Simulation summary

With HSE06, we obtain for hexagonal PtEu (space group P6₃/mmc) a net magnetization of 3.55 μ_B/atom. Calculations on Cd3SnS3Te (space group Amm2) with HSE06 yield a DOS near EF (about ±0.2 eV) of 0.080 states/eV per atom. Calculations on NbW2Al (space group I41/amd) with TM yield a DOS near EF (about ±0.4 eV) of 0.823 states/eV per atom. Calculations on MgSc2Se2Te2 (space group C2) with PBEsol yield a softest optical mode frequency at q = 0 (negative if unstable) of 42.54 cm^-1, a direction-averaged optical dielectric constant of 6.465 and a long-wavelength index of refraction (isotropic average) of 2.542. Calculations on tetragonal AlGaRh₂Fe₂Ti₂ (space group P4̄m2) (shear strain of +4.5% between the [100] and [001] directions) with r²SCAN (remark: doubtful: the gap is so narrow that the bands may be crossed or inverted) yield a calculated min. direct gap of 0.044 eV. Calculations on hexagonal Mn₄SiC₂As (space group P6̄m2) with PBEsol (remark: not the ground state) yield a formation energy of -0.17 eV/atom. With PBEsol+DMFT, we obtain for orthorhombic Ga₂MnSbO₈ (space group Cmmm) (P = 20 GPa) a maximum PM-phase persistent d-shell moment of 2.150 μ_B and a maximum equal-time d-shell moment of 2.576 μ_B. With r2SCANh, we obtain for trigonal Y₂S₂Te (space group P3̄m1) an atomic volume of 26.5 A^3/atom. With r2SCAN+D3(BJ)-ATM, we obtain for monoclinic C₁₃H₁₀N₄Te₅ (space group C2) a formation energy of 0.13 eV/atom. With HSE06, we obtain for tetragonal W₅Ti₄ (space group I4/mmm) (under uniaxial strain of +3.6% in the [100] direction) a DOS near EF (about ±0.2 eV) of 0.806 states/eV per atom, a ΔE vs. the undeformed cell of 11.19 meV/atom and a uniaxial stress σ (positive in tension) of 6.993 GPa. With HSE06+BSE, we obtain for CH6BF4N3 (space group R3m) (at 6 GPa) a binding energy E_bind of the lowest momentum-direct exciton of 1.711 eV, an energy of the lowest optically active exciton of 5.693 eV and a refractive index at λ = 589 nm from the Bethe–Salpeter equation of 1.622. Calculations on hexagonal Al₄Co₂Sc₃ (space group P6̄) (ferromagnetic (0001) sheets with alternating magnetization) with TPSS yield a net magnetization of 0.06 μ_B/atom.